Relaxed structures from a DFT study of S on Si's site at the Lomer edge dislocation in Si (Fd-3m)

They can include metastable forms and reference structures, such as a clean host or a free molecule. Learned potentials proposed many of the starting structures, and made any amorphous part.

The defect in the dipole's cell (SSi559, charge -2), relaxed in r2SCAN:
560
Lattice="19.118 -19.3038 -1.9265 19.1181 19.3038 1.9234 0 0 15.3992" pbc="T T T"
Si 19.209 -17.247 -0.001
Si 21.225 -15.862 -0.002
Si 17.395 -15.844 -0.002
Si 15.894 -11.69 -0.002
Si 19.638 -11.735 -0.003
Si 23.484 -11.722 -0.003
Si 12.125 -11.569 0.001
Si 25.462 -10.351 -0.004
Si 14.049 -10.303 0
Si 17.784 -10.325 -0.002
Si 21.563 -10.338 -0.004
Si 8.283 -6.477 0
Si 12.123 -6.476 0
Si 15.832 -6.313 0.001
Si 19.535 -6.198 0
Si 23.412 -6.133 -0.022
Si 31.311 -6.061 0.021
Si 27.403 -5.987 -0.026
Si 10.202 -5.241 0
Si 6.501 -5.026 0
Si 13.904 -5.023 0
Si 17.583 -4.813 -0.001
Si 21.39 -4.793 -0.003
Si 25.316 -4.687 -0.018
Si 33.368 -4.748 -0.004
Si 29.418 -4.572 -0.05
Si 9.011 -1.244 -0.001
Si 11.392 -1.24 0
Si 5.425 -0.763 0.001
Si 14.973 -0.761 0
Si 1.559 -0.708 0.001
Si 18.811 -0.706 0.003
Si 22.633 -0.659 0.018
Si 35.93 -0.669 -0.004
Si 32 -0.577 -0.023
Si 26.477 -0.446 0.034
Si 18.858 -18.592 1.924
Si 17.585 -14.487 1.923
Si 21.406 -14.49 1.923
Si 19.538 -13.104 1.922
Si 23.407 -13.126 1.922
Si 15.819 -13.008 1.921
Si 10.199 -9.021 1.925
Si 14.052 -9.02 1.927
Si 17.787 -8.989 1.924
Si 21.569 -8.939 1.915
Si 25.468 -8.906 1.914
Si 29.321 -8.909 1.92
Si 8.268 -7.754 1.926
Si 12.13 -7.753 1.925
Si 15.896 -7.629 1.926
Si 19.634 -7.565 1.923
Si 23.491 -7.544 1.91
Si 27.396 -7.448 1.903
Si 10.203 -3.992 1.924
Si 6.592 -3.723 1.925
Si 13.814 -3.72 1.924
Si 17.391 -3.458 1.924
Si 21.2 -3.43 1.925
Si 25.137 -3.332 1.926
Si 33.478 -3.347 1.919
Si 29.333 -3.124 1.883
Si 8.513 -2.478 1.924
Si 11.891 -2.477 1.924
Si 4.996 -2.098 1.925
Si 15.411 -2.096 1.923
Si 19.198 -2.05 1.923
Si 23.041 -2.019 1.925
Si 35.582 -2.021 1.922
Si 27.045 -1.914 1.872
Si 31.582 -1.899 1.915
Si 7.949 1.9 1.925
Si 12.443 1.902 1.925
Si 3.949 2.026 1.925
Si 16.422 2.034 1.926
Si 20.26 2.068 1.932
Si 34.528 2.092 1.919
Si 27.592 2.428 1.905
Si 30.984 2.438 1.905
Si 10.199 3.12 1.925
Si 6.054 3.349 1.924
Si 14.333 3.353 1.925
Si 18.263 3.446 1.927
Si 22.064 3.481 1.932
Si 25.683 3.702 1.918
Si 32.908 3.695 1.915
Si 29.289 3.949 1.904
Si 8.265 7.496 1.923
Si 12.128 7.493 1.924
Si 16.029 7.573 1.925
Si 19.866 7.569 1.927
Si 23.608 7.618 1.926
Si 27.379 7.737 1.924
Si 10.2 8.942 1.923
Si 14.059 8.938 1.926
Si 17.948 8.961 1.926
Si 21.719 8.981 1.924
Si 25.455 9.002 1.924
Si 29.312 9.002 1.923
Si 23.693 12.989 1.925
Si 16.132 13.131 1.93
Si 19.992 13.104 1.926
Si 18.134 14.494 1.925
Si 21.943 14.485 1.924
Si 24.035 2.129 1.952
Si 19.207 -17.247 3.848
Si 21.225 -15.861 3.848
Si 17.395 -15.843 3.848
Si 15.891 -11.695 3.849
Si 19.639 -11.733 3.845
Si 23.485 -11.719 3.844
Si 12.117 -11.586 3.849
Si 14.042 -10.314 3.849
Si 17.782 -10.328 3.848
Si 21.565 -10.334 3.842
Si 25.463 -10.347 3.842
Si 8.281 -6.476 3.849
Si 12.122 -6.475 3.849
Si 15.834 -6.311 3.849
Si 19.538 -6.197 3.848
Si 23.401 -6.161 3.846
Si 27.359 -6.027 3.842
Si 31.279 -6.037 3.843
Si 10.201 -5.24 3.849
Si 6.497 -5.026 3.849
Si 13.905 -5.023 3.849
Si 17.587 -4.814 3.848
Si 21.399 -4.8 3.847
Si 25.294 -4.735 3.847
Si 33.342 -4.74 3.846
Si 29.318 -4.561 3.835
Si 9.012 -1.243 3.849
Si 11.395 -1.24 3.849
Si 5.42 -0.764 3.85
Si 14.984 -0.763 3.848
Si 1.55 -0.708 3.85
Si 18.838 -0.713 3.849
Si 35.913 -0.669 3.847
Si 26.639 -0.555 3.824
Si 31.968 -0.555 3.845
Si 7.555 0.548 3.849
Si 12.849 0.553 3.848
Si 3.613 0.671 3.85
Si 16.781 0.685 3.848
Si 20.639 0.719 3.848
Si 24.498 0.765 3.846
Si 34.102 0.761 3.846
Si 28.111 1.22 3.843
Si 30.497 1.224 3.845
Si 10.196 4.584 3.849
Si 6.181 4.749 3.849
Si 14.207 4.75 3.85
Si 25.601 5.007 3.845
Si 33.009 5.002 3.841
Si 29.298 5.202 3.835
Si 8.24 6.049 3.849
Si 12.155 6.05 3.849
Si 23.671 6.298 3.847
Si 31.22 6.445 3.841
Si 27.387 6.454 3.845
Si 23.62 11.675 3.849
Si 22.128 15.843 3.849
Si 18.305 15.867 3.849
Si 20.32 17.251 3.848
Si 22.697 -0.679 3.852
Si 18.091 4.812 3.851
Si 21.899 4.825 3.858
Si 16.1 6.176 3.851
Si 19.953 6.205 3.853
Si 17.958 10.348 3.852
Si 21.73 10.315 3.851
Si 25.463 10.285 3.85
Si 14.072 10.355 3.863
Si 16.045 11.731 3.853
Si 19.886 11.737 3.851
Si 12.164 11.802 3.858
Si 18.858 -18.592 5.773
Si 17.588 -14.485 5.773
Si 21.407 -14.487 5.772
Si 19.541 -13.1 5.772
Si 23.409 -13.122 5.772
Si 15.82 -13.008 5.776
Si 10.198 -9.021 5.773
Si 14.051 -9.02 5.77
Si 17.787 -8.988 5.773
Si 21.562 -8.949 5.772
Si 25.459 -8.918 5.772
Si 29.315 -8.913 5.772
Si 8.267 -7.753 5.773
Si 12.129 -7.753 5.773
Si 15.896 -7.629 5.772
Si 19.634 -7.565 5.772
Si 23.481 -7.563 5.772
Si 27.386 -7.469 5.772
Si 10.203 -3.992 5.774
Si 6.591 -3.722 5.774
Si 13.816 -3.72 5.773
Si 17.396 -3.459 5.773
Si 21.211 -3.433 5.773
Si 25.154 -3.342 5.773
Si 33.469 -3.345 5.773
Si 29.314 -3.112 5.773
Si 8.513 -2.478 5.773
Si 11.892 -2.477 5.774
Si 4.994 -2.099 5.774
Si 15.415 -2.097 5.773
Si 19.206 -2.055 5.773
Si 23.059 -2.029 5.773
Si 35.576 -2.022 5.772
Si 27.053 -1.906 5.773
Si 31.572 -1.9 5.773
Si 7.949 1.9 5.774
Si 12.446 1.9 5.773
Si 3.948 2.026 5.774
Si 16.431 2.031 5.773
Si 20.279 2.057 5.772
Si 24.076 2.096 5.773
Si 34.526 2.095 5.772
Si 27.61 2.455 5.772
Si 30.992 2.46 5.773
Si 10.2 3.12 5.774
Si 6.054 3.349 5.774
Si 14.338 3.351 5.774
Si 18.276 3.438 5.772
Si 22.093 3.458 5.773
Si 25.689 3.705 5.772
Si 32.916 3.706 5.772
Si 29.3 3.971 5.772
Si 8.264 7.497 5.773
Si 12.127 7.493 5.774
Si 16.033 7.567 5.78
Si 19.866 7.571 5.774
Si 23.613 7.611 5.773
Si 27.383 7.728 5.773
Si 10.197 8.944 5.771
Si 14.065 8.929 5.782
Si 17.948 8.961 5.776
Si 21.724 8.976 5.774
Si 25.46 8.996 5.773
Si 29.313 8.998 5.773
Si 23.688 12.991 5.773
Si 16.115 13.137 5.774
Si 19.982 13.108 5.774
Si 18.118 14.497 5.773
Si 21.935 14.486 5.773
Si 19.21 -17.246 7.697
Si 21.226 -15.861 7.696
Si 17.396 -15.843 7.697
Si 15.894 -11.69 7.699
Si 19.641 -11.733 7.7
Si 23.485 -11.72 7.7
Si 12.125 -11.569 7.697
Si 14.049 -10.303 7.697
Si 17.785 -10.325 7.698
Si 21.566 -10.334 7.702
Si 25.463 -10.347 7.703
Si 8.281 -6.476 7.698
Si 12.122 -6.475 7.697
Si 15.833 -6.312 7.697
Si 19.538 -6.197 7.697
Si 23.401 -6.161 7.699
Si 27.359 -6.027 7.703
Si 31.28 -6.037 7.702
Si 10.201 -5.24 7.698
Si 6.497 -5.026 7.698
Si 13.905 -5.024 7.698
Si 17.586 -4.815 7.697
Si 21.399 -4.8 7.698
Si 25.294 -4.735 7.699
Si 33.342 -4.74 7.699
Si 29.318 -4.562 7.71
Si 9.012 -1.243 7.698
Si 11.395 -1.24 7.698
Si 5.42 -0.764 7.699
Si 14.984 -0.763 7.697
Si 1.55 -0.708 7.699
Si 18.838 -0.713 7.696
Si 22.696 -0.678 7.694
Si 35.913 -0.669 7.697
Si 26.64 -0.555 7.721
Si 31.968 -0.555 7.7
Si 7.555 0.548 7.698
Si 12.849 0.553 7.698
Si 3.613 0.671 7.699
Si 16.781 0.684 7.697
Si 20.638 0.72 7.697
Si 24.498 0.764 7.699
Si 34.102 0.761 7.697
Si 28.111 1.22 7.702
Si 30.497 1.224 7.701
Si 10.195 4.584 7.698
Si 14.207 4.749 7.697
Si 6.18 4.75 7.698
Si 18.096 4.806 7.695
Si 21.9 4.824 7.688
Si 25.602 5.006 7.7
Si 33.009 5.001 7.703
Si 29.299 5.202 7.71
Si 12.154 6.05 7.698
Si 8.239 6.05 7.698
Si 16.107 6.165 7.697
Si 19.955 6.203 7.693
Si 23.672 6.296 7.699
Si 31.221 6.445 7.703
Si 27.388 6.453 7.701
Si 21.726 10.317 7.696
Si 25.461 10.286 7.696
Si 14.056 10.374 7.699
Si 17.952 10.352 7.698
Si 16.037 11.738 7.699
Si 19.881 11.739 7.697
Si 23.617 11.675 7.696
Si 12.136 11.831 7.699
Si 22.125 15.843 7.698
Si 18.3 15.867 7.699
Si 20.316 17.251 7.698
Si 18.866 -18.592 9.621
Si 17.586 -14.487 9.623
Si 21.406 -14.49 9.622
Si 19.539 -13.104 9.623
Si 23.408 -13.126 9.622
Si 15.822 -13.006 9.624
Si 10.198 -9.019 9.623
Si 14.053 -9.017 9.622
Si 17.788 -8.987 9.623
Si 21.569 -8.939 9.63
Si 25.468 -8.907 9.631
Si 29.322 -8.91 9.625
Si 8.267 -7.753 9.623
Si 12.13 -7.752 9.622
Si 15.897 -7.627 9.622
Si 19.634 -7.564 9.623
Si 23.491 -7.544 9.634
Si 27.396 -7.448 9.642
Si 10.203 -3.993 9.623
Si 6.592 -3.723 9.623
Si 13.814 -3.72 9.622
Si 17.39 -3.458 9.621
Si 21.2 -3.43 9.621
Si 25.137 -3.332 9.62
Si 33.479 -3.347 9.626
Si 8.513 -2.478 9.622
Si 11.891 -2.477 9.623
Si 4.996 -2.099 9.624
Si 15.411 -2.096 9.622
Si 19.197 -2.051 9.623
Si 23.04 -2.019 9.621
Si 35.582 -2.022 9.622
Si 31.582 -1.899 9.63
Si 7.949 1.901 9.623
Si 12.442 1.901 9.622
Si 3.949 2.027 9.623
Si 16.422 2.034 9.62
Si 20.261 2.066 9.615
Si 24.035 2.129 9.593
Si 34.529 2.092 9.624
Si 27.593 2.428 9.64
Si 30.985 2.438 9.641
Si 10.199 3.12 9.622
Si 6.054 3.349 9.623
Si 14.333 3.353 9.622
Si 18.265 3.444 9.622
Si 22.064 3.481 9.614
Si 25.683 3.702 9.627
Si 32.909 3.695 9.63
Si 29.29 3.949 9.641
Si 8.264 7.496 9.624
Si 12.127 7.493 9.623
Si 16.033 7.566 9.616
Si 19.867 7.568 9.618
Si 23.609 7.618 9.619
Si 27.379 7.736 9.621
Si 10.198 8.944 9.626
Si 14.065 8.929 9.615
Si 17.948 8.959 9.619
Si 21.72 8.98 9.62
Si 25.456 9.001 9.621
Si 29.312 9.002 9.622
Si 23.688 12.99 9.621
Si 16.115 13.137 9.624
Si 19.983 13.106 9.622
Si 18.119 14.496 9.623
Si 21.935 14.485 9.622
Si 29.333 -3.125 9.663
Si 27.045 -1.914 9.673
Si 19.209 -17.247 11.548
Si 21.225 -15.862 11.547
Si 17.395 -15.844 11.547
Si 15.894 -11.689 11.548
Si 19.638 -11.735 11.548
Si 23.483 -11.722 11.547
Si 12.123 -11.57 11.548
Si 25.462 -10.351 11.549
Si 14.048 -10.304 11.548
Si 17.784 -10.324 11.548
Si 21.563 -10.338 11.548
Si 8.283 -6.477 11.548
Si 12.123 -6.475 11.547
Si 15.833 -6.311 11.547
Si 19.536 -6.197 11.546
Si 31.312 -6.061 11.523
Si 10.202 -5.24 11.548
Si 6.5 -5.026 11.548
Si 13.904 -5.023 11.547
Si 17.583 -4.812 11.548
Si 21.39 -4.792 11.549
Si 33.369 -4.749 11.549
Si 9.011 -1.245 11.547
Si 11.392 -1.241 11.548
Si 5.425 -0.763 11.548
Si 14.973 -0.762 11.546
Si 1.559 -0.708 11.548
Si 18.811 -0.707 11.543
Si 22.634 -0.659 11.53
Si 35.931 -0.669 11.547
Si 26.478 -0.447 11.511
Si 7.557 0.548 11.548
Si 12.842 0.555 11.547
Si 3.618 0.671 11.548
Si 16.765 0.69 11.546
Si 20.6 0.736 11.543
Si 24.394 0.828 11.532
Si 34.113 0.756 11.547
Si 10.195 4.584 11.548
Si 6.181 4.749 11.548
Si 14.205 4.75 11.547
Si 18.088 4.814 11.546
Si 21.893 4.832 11.542
Si 25.593 5.019 11.543
Si 33.011 5.006 11.549
Si 29.305 5.226 11.546
Si 8.24 6.049 11.548
Si 12.154 6.05 11.548
Si 16.098 6.177 11.547
Si 19.949 6.208 11.546
Si 23.663 6.306 11.545
Si 27.383 6.462 11.547
Si 31.229 6.459 11.545
Si 17.959 10.347 11.544
Si 21.729 10.315 11.545
Si 25.461 10.287 11.546
Si 14.072 10.355 11.535
Si 16.046 11.73 11.544
Si 19.886 11.737 11.546
Si 23.619 11.676 11.546
Si 12.164 11.801 11.54
Si 22.129 15.843 11.547
Si 18.305 15.867 11.548
Si 20.32 17.251 11.547
Si 23.411 -6.133 11.566
Si 27.403 -5.987 11.571
Si 25.315 -4.686 11.563
Si 29.418 -4.572 11.595
Si 32 -0.577 11.567
Si 28.101 1.204 11.594
Si 30.497 1.184 11.567
Si 18.866 -18.592 13.474
Si 17.586 -14.487 13.472
Si 21.406 -14.491 13.472
Si 19.538 -13.105 13.472
Si 23.407 -13.127 13.472
Si 15.822 -13.006 13.472
Si 10.198 -9.019 13.474
Si 14.053 -9.017 13.473
Si 17.788 -8.986 13.473
Si 21.564 -8.945 13.472
Si 25.465 -8.912 13.472
Si 29.323 -8.909 13.472
Si 8.267 -7.752 13.474
Si 12.13 -7.752 13.473
Si 15.897 -7.626 13.473
Si 19.634 -7.563 13.472
Si 23.485 -7.556 13.472
Si 27.393 -7.459 13.472
Si 10.202 -3.994 13.473
Si 6.599 -3.725 13.473
Si 13.804 -3.722 13.473
Si 17.363 -3.46 13.473
Si 21.126 -3.436 13.473
Si 33.597 -3.358 13.472
Si 24.934 -3.27 13.472
Si 29.582 -3.126 13.473
Si 8.516 -2.479 13.473
Si 11.886 -2.477 13.474
Si 5.009 -2.098 13.474
Si 15.394 -2.095 13.473
Si 19.154 -2.043 13.473
Si 22.91 -1.984 13.474
Si 31.717 -1.98 13.472
Si 35.655 -2.031 13.472
S 26.537 -1.652 13.473
Si 7.949 1.9 13.473
Si 12.441 1.902 13.473
Si 3.95 2.026 13.474
Si 16.418 2.036 13.473
Si 20.256 2.071 13.473
Si 24.028 2.142 13.473
Si 34.528 2.093 13.471
Si 27.598 2.495 13.472
Si 30.983 2.452 13.473
Si 10.199 3.12 13.473
Si 6.054 3.348 13.473
Si 14.331 3.354 13.473
Si 18.26 3.449 13.473
Si 22.057 3.489 13.473
Si 25.666 3.724 13.472
Si 32.912 3.699 13.472
Si 29.308 3.985 13.472
Si 8.265 7.496 13.474
Si 12.128 7.493 13.474
Si 16.028 7.573 13.473
Si 19.864 7.57 13.472
Si 23.607 7.618 13.472
Si 27.378 7.738 13.472
Si 10.2 8.942 13.475
Si 14.059 8.938 13.472
Si 17.947 8.962 13.473
Si 21.719 8.981 13.472
Si 25.454 9.003 13.472
Si 29.312 9.003 13.472
Si 23.692 12.989 13.471
Si 16.132 13.13 13.467
Si 19.992 13.104 13.471
Si 18.133 14.494 13.472
Si 21.943 14.485 13.473
Si 7.557 0.548 15.399
Si 12.843 0.555 15.399
Si 3.618 0.671 15.399
Si 16.766 0.69 15.399
Si 20.6 0.738 15.403
Si 24.395 0.828 15.413
Si 34.112 0.756 15.395
Si 28.1 1.205 15.35
Si 30.497 1.184 15.379
Si 10.196 4.583 15.398
Si 6.181 4.748 15.398
Si 14.206 4.75 15.399
Si 18.088 4.813 15.4
Si 21.892 4.832 15.403
Si 25.593 5.019 15.401
Si 33.01 5.006 15.395
Si 29.305 5.226 15.399
Si 8.24 6.049 15.398
Si 12.154 6.05 15.398
Si 16.099 6.176 15.399
Si 19.949 6.209 15.399
Si 23.664 6.306 15.399
Si 27.383 6.462 15.397
Si 31.229 6.459 15.399
Si 17.956 10.349 15.399
Si 21.727 10.317 15.398
Si 25.461 10.288 15.398
Si 14.061 10.372 15.399
Si 16.044 11.736 15.399
Si 19.884 11.739 15.398
Si 23.618 11.677 15.397
Si 12.15 11.828 15.399
Si 22.151 15.841 15.398
Si 18.359 15.86 15.398
Si 20.351 17.249 15.397
